DFT (PBE) predicts that the (001) surface of α-cristobalite SiO2 [P41212] (6.9 Å film) (remark: doubtful: it includes the strain energy of another functional's geometry) has a surface energy of 2.05 J/m2. In the lab, SiO2 (phase not stated) shows a mean surface energy of 0.287 J/m².
DFT (PBEsol) gives a neutral native B interstitial in orthorhombic OsB2 (24-site supercell) a maximum change in position of a host atom of 0.171 angstrom.